Calculated properties

We ran r2SCAN meta-GGA on (111) cleavage with Sn replacing Si atoms at the fracture plane in Si (Fd-3m, No. 227) (1.95 Sn atoms/nm² (1 per 4 primitive surface cells), charge-neutral supercell, cleaved between atomic layers 2.36 Å apart) (remark: on a k-mesh that may miss the band edges) and found that its calculated band gap of the widely separated, unrelaxed cleaved halves is 0.28 eV.

We ran r2SCAN meta-GGA on HfO2 (P21/c) (baddeleyite structure, axes a < b < c, β = 100°, in hydrostatic tension) (remark: on a coarse k-mesh that may miss the band edges) and found that its energy gap Eg at the strain of maximum r2SCAN stress is 4.85 eV.